Calculated properties

## Zn$_2$ScSbO$_6$ (R3, #146), neutral native O interstitial, 40-atom simulation cell
r2SCAN results
calculated maximum gap around the Fermi energy: 3.035 eV
calculated energy gap between occupied and unoccupied states: 3.035 eV

## Ni$_3$Cs$_2$S$_4$ (Fmmm, #69), neutral native S interstitial, 36-atom supercell, elemental reference states
LDA results
remark: doubtful: it includes the strain energy of another functional's geometry
defect formation energy: -0.16 eV

## CuCo$_2$Nb (Fm$\bar{3}$m, #225), (110) face, 10.2 Å thick film
r²SCAN-L results
DOS within ~0.2 eV of E$_F$: 0.781 states/eV per atom

## SnCdKRb (Amm2, #38)
r2SCAN results
remark: doubtful: the gap is so narrow that the bands may be inverted
conduction-band effective mass: 0.57 m0

## Zn$_2$KCsAs$_2$ (P$\bar{3}$m1, #164), (11$\bar{2}$0) face, 8.4 Å thick film
PBEsol results
surface energy σ: 0.43 J/m2

## TiNbWAl$_9$ (Cm, no. 8), neutral Al vacancy (V$_\text{Al}$) (next to 8 Al, 3 Nb and 1 Ti), 36-atom supercell
r2SCAN results
DOS within ~0.4 eV of E$_F$: 0.321 states/eV per atom

## L12 Co$_3$Ta (Pm$\bar{3}$m, #221), Y-for-Ta substitution, 1 out of 8
PBEsol results
lattice parameter a: 3.609 Å
⟨d$_{NN}$⟩ (dopant site, 12-fold coordination): 2.624 Å
ΔV$_{atom}$/V$_{atom}$: 1.639 %

## TiBr$_2$, vanadium-for-Ti substitution in a sheet, V doping level: 8.33%
PBEsol results
electron affinity χ: 4.04 eV

## Ta$_2$Be$_{17}$ (R$\bar{3}$m, #166), neutral B interstitial defect, 38-atom simulation cell
r2SCAN results
largest host-atom relaxation distance: 0.321 Å

## Ru$_4$WV$_5$ (P4/mmm, #123), (110) face, 8.5 Å thick film
HSE06 results
E$_{vac}$ − E$_F$: 4.80 eV

## Cs2YbCl4 (I4/mmm)
DD-r²SCANH results
remark: 4f levels left out
calculated band gap: 8.41 eV

## Ga$_2$In$_5$P$_5$As$_2$ (Cm, #8), Sn-for-Ga substitution (next to 4 P), 1 out of 6
vdW-DF results
remark: doubtful: it includes the strain energy of another functional's geometry
ΔE$_{sub}$: 0.75 eV

## NiSr$_2$H$_4$ (I4/mmm, #139)
PET-OMat-S (machine-learned potential) results
mean atomic volume: 14.6 Å^3/atom

## La8As3PSe4 (R-3m)
PBEsol results
DOS within ~0.4 eV of E$_F$: 0.430 states/eV per atom

## VIn$_2$ZnO$_6$ (P1, #1), F-for-O substitution (site 3 of 6), 1 out of 18
r²SCAN+D3(BJ)-ATM results
remark: doubtful
calculated maximum gap around the Fermi energy: 1.455 eV

## La2AgCu4Ge3 (P-4m2)
HSEsol results
DOS within ~0.4 eV of E$_F$: 0.320 states/eV per atom